DFT results

r²SCAN+rVV10 gives the etch step (*O)3SiF + H2O(g) → (*O)2SiF(OH) + *OH (H2O breaking the Si-O back bond) on α-cristobalite SiO2(101) with 4.9 single silanols per nm² (1.63 nm² cell) a d(Si–O) of the new bond in the product of 1.64 angstrom and a d(O–H) of the new bond in the product of 0.96 angstrom.
r²SCAN+rVV10 gives the reaction O-H* + SiMe2(NMe2)2 → O-SiMe2(NMe2)* + HNMe2 (SiMe2(NMe2)2 = bis(dimethylamino)dimethylsilane) on amorphous HfO$_{2}$ with 6.7×10¹⁴ OH/cm² (1.19 nm² periodic slab model) (remark: one patch of a glass that a learned potential made; other bonds change too) a newly formed Si-O bond length in the product of 1.63 angstrom.
r²SCAN+rVV10 gives the etch step (*N)2(*NH)Si(NH2) + H2O(g) → (*N)(*NH)Si(NH2)(OH) + *NH (H2O breaking the Si-N back bond (to *N)) on β-phase Si$_{3}$N$_{4}$(0001) with mixed surface termination, 6.0 NH$_{2}$ plus 6.0 NH per nm² (in-plane supercell area: 1.50 nm2) a d(Si–O) of the new bond in the product of 1.64 angstrom and a d(N–H) of the new bond in the product of 1.02 angstrom.
r²SCAN+rVV10 gives the reaction SiMe2(tBu)(NMe2) → SiMe2(tBu)* + NMe2* (SiMe2(tBu)(NMe2) = (tert-butyl)(dimethylamino)dimethylsilane) on amorphous Al$_{2}$O$_{3}$ with 7.2×10¹⁴ OH/cm² (1.11 nm² periodic slab model) (remark: one patch of a glass that a learned potential made; other bonds change too; the slab has a lower form) a newly formed Si-O bond length in the product of 1.64 angstrom and a newly formed N-Al bond length in the product of 1.85 angstrom.
r²SCAN+rVV10 predicts that the reaction O-H* + SiH3(NiPr2) → O-SiH3* + HNiPr2 (first ligand exchange) on Si(100)-(2×1), with one OH and one H on each dimer, and every OH on the same side of the row (1.18 nm² cell) has a newly formed Si–O bond distance in the final state of 1.63 angstrom.
r²SCAN+rVV10 predicts that the reaction O-H* + SiMe3(NMe2) → O-SiMe3* + HNMe2 (SiMe3(NMe2) = (dimethylamino)trimethylsilane) on amorphous Ta$_{2}$O$_{5}$ with 4.7×10¹⁴ OH/cm² (1.27 nm² periodic slab model) (remark: one patch of a glass that a learned potential made; the slab has a lower form) has a newly formed Si-O bond length in the product of 1.68 angstrom.
r²SCAN+rVV10 gives the etch step (*NH)(*O)SiF2 + H2O(g) → (*NH)SiF2(OH) + *OH (H2O breaking the Si-O back bond; once the site has reacted with 1 HF) on a-Si$_{2}$N$_{2}$O with coverages of 1.7 nm⁻² for NH$_{2}$, 3.4 nm⁻² for OH and 3.4 nm⁻² for NH (at the Si that starts bonded to F at 1.58, F at 1.60, O at 1.62 and N at 1.68 Å, whose 1.62 Å bond breaks, 1.18 nm² cell) (remark: its edge-sharing tetrahedra may be unusually reactive; one patch of a glass that a learned potential made; one site of one small amorphous model; the surface is metastable, as it has a lower form) a newly formed Si–O bond distance in the product state of 1.61 angstrom and a newly formed O–H bond distance in the product state of 0.97 angstrom.
r²SCAN+rVV10 gives the reaction O-H* + O-SiMe2(NMe2)* → (O)2SiMe2* + HNMe2 (later ligand exchange; following O-H* + SiMe2(NMe2)2 → O-SiMe2(NMe2)* + HNMe2; the grafted Si is bonded to one O of the surface) on a-InGaZnO$_{4}$ surface, OH coverage 6.9 nm⁻² (1.16 nm² simulation cell) (remark: may be largely strain; one patch of a glass that a learned potential made; other bonds change too) a new Si-O bond length in the product of 1.69 angstrom.
r²SCAN+rVV10 gives the etch step (*Ge)(*GeH)(*Si)SiH + H2O(g) → (*Ge)(*Si)SiH(OH) + *GeH2 (H2O breaking the Si-Ge dimer bond) on 2×1-reconstructed Si$_{0.5}$Ge$_{0.5}$(100) surface, one H per dimer atom (Si site with initial d(Si–H) = 1.49 Å, d(Si–Si) = 2.36 Å, d(Si–Ge) = 2.40, 2.45 Å, 1.22 nm² supercell) (remark: one random arrangement of the alloy) a d(Si–O) of the new bond in the product of 1.65 angstrom and a d(Ge–H) of the new bond in the product of 1.53 angstrom.